{"compound": "HfSTe", "system": "chlorine substituting for tellurium in a sheet, 1 in 12", "method": "PBE", "remark": "doubtful", "work function Φ [eV]": 4.77}
{"compound": "MgSn5O6", "space_group": "#25", "method": "MACE-MPA-0+D3(BJ) (machine-learned potential)", "bulk modulus [GPa]": 51}
{"compound": "InAlN2", "space_group": "#160", "system": "carbon substituting for nitrogen (next to 1 Al and 3 In), 1 in 14", "method": "PBEsol", "remark": "doubtful: the moment doesn't fit the electron count, so bands are partly filled on this k-mesh", "calculated widest band gap in the vicinity of the Fermi level [eV]": 0.524, "calculated electronic gap between occupied and empty levels [eV]": 0.000, "experiment": "Al0.5In0.5N (alloy, wurtzite, P63mc): optical gap 2.56 eV (film, sputtered on sapphire, degenerate n-type 10^20-10^21 cm-3, Burstein-Moss shifted)"}
{"compound": "K2BiAsSnS6", "space_group": "#143", "method": "GW (G₀W₀@PBE)", "calculated E_gap [eV]": 2.32}